Computed values

## Nb$_2$ZrC$_2$ (Immm), (011)-oriented surface
DFT-r2SCAN results
WF: 3.51 eV

## ordered Hf$_{0.25}$Ti$_{0.75}$ (P6/mmm), (20$\bar{2}$1)-oriented surface
r2SCAN+rVV10 results
WF: 4.01 eV

## Al$_2$Ni (I4/mmm), (103)-oriented surface, no spin
DFT-r2SCAN results
WF: 4.32 eV

## IrNi$_3$Sc$_2$ (R$\bar{3}$m), (11$\bar{2}$3)-oriented surface, no spin
DFT-r2SCAN results
WF: 4.00 eV

## Tc$_2$HfSb (Fm$\bar{3}$m), (311)-oriented surface
r2SCAN+rVV10 results
WF: 4.03 eV

## In$_2$Ti$_6$O (C2/m), (110)-oriented surface
DFT-r2SCAN results
WF: 4.26 eV

## IrNbTa$_2$ (Fm$\bar{3}$m), (211)-oriented surface
DFT-r2SCAN results
WF: 3.94 eV

## Ni$_3$Mg$_2$P (R$\bar{3}$m), (11$\bar{2}$3)-oriented surface, no spin
r2SCAN+rVV10 results
WF: 4.15 eV

## Ta (Im-3m), (110) surface
DFT-r2SCAN results
WF: 4.84 eV
experimental value: work function 4.75 eV (single crystal, (110) face, thermionic emission)

## Ru$_2$NbSc (Fm$\bar{3}$m), (110)-oriented surface
r2SCAN+rVV10 results
WF: 4.31 eV

## Pd5InAs (P4/mmm), (001) surface
DFT-r2SCAN results
WF: 5.17 eV

## PaZr2 (Cmcm), (131) surface
r2SCAN+rVV10 results
WF: 3.75 eV

## Zn$_2$Gd (Imma), (121)-oriented surface
DFT-r2SCAN results
WF: 3.58 eV

## orthorhombic CuLa$_2$O$_4$, (110)-oriented surface
DFT-r2SCAN results
WF: 3.08 eV

## Ta5Ga3 (I4/mcm), (301) surface
DFT-r2SCAN results
WF: 4.24 eV

## Zr$_6$GaN$_3$ (P2$_1$/m), (30$\bar{1}$)-oriented surface
DFT (LDA) results
WF: 4.10 eV